Computed values

Compound	Symmetry	System	Method	Result
Sr2ZrGeO6	I4/m	-	r2SCAN	static dielectric constant 25
monoclinic scandium vanadium nickel phosphide (ScVNi2P2)	P21/m	-	r2SCAN	volumetric mass density 5.95 g cm⁻³; E_coh per atom 5.15 eV/atom; total DOS at the Fermi energy 0.395 per eV per atom
trigonal lithium scandium fluoride (Li3ScF6)	P321	-	r2SCAN	total magnetic moment per atom 0.0 μB/atom
Cs3Mg2F7	I4/mmm	-	r2SCAN	volumetric mass density 4.77 g cm⁻³; energy relative to competing phases 31 meV atom⁻¹; E_coh per atom 4.35 eV/atom
hexagonal lithium manganese silver boride (Li2MnAgB4)	P-6m2	-	r2SCAN+rVV10	formation enthalpy -0.3 eV/atom
SrMgH2F2	Cmc21	-	r2SCAN+rVV10	volumetric mass density 3.27 g cm⁻³; energy relative to competing phases 24 meV atom⁻¹; E_coh per atom 3.97 eV/atom
orthorhombic anhydrous zinc sulfate	Pnma	-	HSE06	calculated minimum direct band gap 6.32 eV
monoclinic tantalum cobalt nickel hydride (Ta2CoNiH3)	Cm	-	r2SCAN	total magnetic moment per atom 0.0 μB/atom
Rh6PbSbAs3	P-6m2	-	r2SCAN	average volume per atom 16 Å^3/atom
monoclinic potassium aluminum arsenide (K3Al2As3)	P21/m	-	r2SCAN+rVV10	electric field gradient V_zz at the As site -8.96 10²¹ V/m²; arsenic quadrupole asymmetry parameter 0.10; ν_NQR(⁷⁵As) 33.75 MHz; ⁷⁵As quadrupolar coupling constant C_Q 67.39 MHz
hexagonal potassium lithium oxide (KLiO)	P63/mmc	-	r2SCAN	calculated band-gap energy 3.3 eV
rhombohedral calcium zinc titanium oxide (CaZnTi2O6)	R3	-	r2SCAN	formation enthalpy -3.0 eV/atom
monoclinic Cl1 F6 O1 V1	Pm	-	r2SCAN+D4	formation enthalpy -1.9 eV/atom
tetragonal Y2Pb5Sn intermetallic	P4/mmm	-	r2SCAN	maximum zone-center phonon frequency without the nonanalytic correction 126 cm⁻¹; minimum optical vibrational frequency -13 cm⁻¹
LiCuO2	C2/m	-	r2SCAN	optical permittivity ε_opt 6.50; minimum optical vibrational frequency 150 cm⁻¹; maximum phonon frequency ω_max at Γ (with NAC) 727 cm⁻¹; frequency of Li vibrating in phase with its periodic images 315 cm⁻¹
AgHg2AsBr2	P21	-	r2SCAN	total magnetic moment per atom 0.0 μB/atom
trigonal palladium iridium telluride (Pd3IrTe4)	P-3m1	-	r2SCAN	total magnetic moment per atom 0.0 μB/atom
monoclinic thallium antimony disulfide	Cm	-	r2SCAN, averaged at 300 K	average hole effective mass 0.30 mₑ
orthorhombic thallium copper titanium sulfide (Tl2Cu2TiS4)	C222	temperature: 300	Boltzmann equation in PET-MAD, on a structure that the potential relaxed and DFT didn't	MLIP-BTE ⟨κ_lat⟩ at 300 K 0.58 W/mK; BTE-calculated κ_latt in the direction of easiest heat flow at 300 K (ML interatomic potential) 0.81 W/mK; lowest directional lattice thermal conductivity at 300 K from the Boltzmann transport equation with a machine-learning interatomic potential 0.15 W/mK; κ_L,max/κ_L,min at 300 K (MLIP, BTE) 5.29; average isotopically pure lattice thermal conductivity at 300 K (BTE, machine-learning potential) 0.59 W/mK; average phonon linewidth-to-frequency ratio at 300 K from the Boltzmann transport equation with a machine-learned interatomic potential 7.0 %
triclinic C3 Ca2 Li2 O9	P1	-	r2SCAN	total magnetic moment per atom 0.0 μB/atom
orthorhombic titanium vanadium molybdenum boride (TiVMoB2)	Pmc21	-	isotropic Eliashberg theory in r2SCAN	T_c obtained from the isotropic Eliashberg equations with the r²SCAN functional 0.0 K
ε-oxovanadium(V) phosphate	Cc	-	r2SCAN	calculated band-gap energy 2.0 eV
Rb2YbBeI6	Cmc21	-	r2SCAN	calculated band-gap energy 1.2 eV
monoclinic C4 Hf1 N8 Sr2	C2/m	-	r2SCAN	volumetric mass density 3.47 g cm⁻³; energy relative to competing phases 11 meV atom⁻¹; E_coh per atom 6.06 eV/atom